Calculations on Cd$_2$SnGeP$_4$(100) surface (I$\bar{4}$) (thickness t = 8.7 Å) with HSE06 yield a valence band maximum below the vacuum level of 5.3 eV. With LDA, we obtain for a sheet of BiSbTe$_3$ (Pmn2$_1$) (N = 2 layers) a valence band maximum below the vacuum level of 4.9 eV.